First-principles data

Pb2RuZrO6 (I4/m), with the lattice vectors of Pb2RuTiO6
functional: GGA-PBEsol
mean distance to the closest neighbouring atom: 2.061 Å
average distance from the Zr site to its 6 nearest neighbors: 2.033 Å

Sb2Te3, free-standing 2D crystal, biaxially strained in plane by +3%
functional: GGA-PBEsol
mean distance to the closest neighbouring atom: 3.034 Å
thickness between the outermost atoms: 7.114 Å
minimum first-shell distance around Sb: 3.004 Å
distance from Sb to its farthest first-shell neighbor: 3.155 Å

rhombohedral perovskite KNbO3, [0001] axis strained by +2%, remaining dimensions unchanged
functional: GGA-PBE
mean distance to the closest neighbouring atom: 2.069 Å
minimum first-shell distance around Nb: 1.886 Å
distance from Nb to its farthest first-shell neighbor: 1.886 Å

β-Y2Si2O7 (C2/m), +1.6% biaxial strain in the (100) plane, other dimensions held
functional: GGA-PBE
mean distance to the closest neighbouring atom: 1.770 Å
minimum first-shell distance around Y: 2.286 Å
distance from Y to its farthest first-shell neighbor: 2.353 Å

TiO2 (Pnma), +1.5% [100]/[010] shear strain
functional: GGA-PBEsol
mean distance to the closest neighbouring atom: 1.824 Å
minimum first-shell distance around Ti: 1.770 Å
distance from Ti to its farthest first-shell neighbor: 1.981 Å

ThPd (Pnma), (001) in-plane biaxial strain of +1.5%, no out-of-plane cell relaxation
functional: r²SCAN
mean distance to the closest neighbouring atom: 3.011 Å
minimum first-shell distance around Th: 3.035 Å
distance from Th to its farthest first-shell neighbor: 3.192 Å

Sc2InAlO6 (P-6m2), with the lattice vectors of Sc2GaAlO6
functional: GGA-PBEsol
mean distance to the closest neighbouring atom: 1.944 Å
average distance from the In site to its 5 nearest neighbors: 1.981 Å

CoNi3Si4 (R3), (0001) in-plane biaxial strain of -1.5%, no out-of-plane cell relaxation
functional: GGA-PBEsol
mean distance to the closest neighbouring atom: 2.309 Å
minimum first-shell distance around Ni: 2.312 Å
distance from Ni to its farthest first-shell neighbor: 2.730 Å

AuCu5Sn6 (C2/m), (010) in-plane biaxial strain of +3%, no out-of-plane cell relaxation
functional: GGA-PBE
mean distance to the closest neighbouring atom: 2.699 Å
minimum first-shell distance around Cu: 2.605 Å
distance from Cu to its farthest first-shell neighbor: 2.876 Å

CaCdSn (P-62m), +3.38% shear strain between [11-20] and [1-100]
functional: LDA
mean distance to the closest neighbouring atom: 2.950 Å
minimum first-shell distance around Sn: 2.819 Å
distance from Sn to its farthest first-shell neighbor: 3.201 Å

Sn2Zr2SSe7 (P3m1), on the lattice of Sn2Pt2SSe7
functional: rev-vdW-DF2
mean distance to the closest neighbouring atom: 2.672 Å
average distance from the Zr site to its 6 nearest neighbors: 2.656 Å

Sn7S2Se5 (R-3m), with the lattice vectors of Ge7S2Se5
functional: GGA-PBE
mean distance to the closest neighbouring atom: 2.786 Å
average distance from the Sn site to its 6 nearest neighbors: 2.800 Å

Hf2ZrS6 (P-3m1), +1.5% [11-20]/[1-100] shear strain
functional: PBE+D3(BJ)
mean distance to the closest neighbouring atom: 2.540 Å
minimum first-shell distance around S: 2.538 Å
distance from S to its farthest first-shell neighbor: 2.557 Å

TiPtS2Se2 (C2/m), with the lattice vectors of SnPtS2Se2
functional: PBE+D3(BJ)
mean distance to the closest neighbouring atom: 2.481 Å
average distance from the Ti site to its 6 nearest neighbors: 2.531 Å

Pr2TiAlO6 (R-3), [0001] axis strained by +1%, remaining dimensions unchanged
functional: GGA-PBE
mean distance to the closest neighbouring atom: 2.036 Å
minimum first-shell distance around Pr: 2.476 Å
distance from Pr to its farthest first-shell neighbor: 2.476 Å

TaWN2 (P4/mmm), with the lattice vectors of TaNbN2
functional: r²SCAN
mean distance to the closest neighbouring atom: 2.203 Å
average distance from the W site to its 6 nearest neighbors: 2.204 Å